With derived from AFQMC on cohesion (with the RPA's size correction), we obtain for BiGeSbO6 (P312) a correlation contribution to the cohesive energy of 2.43 eV per atom.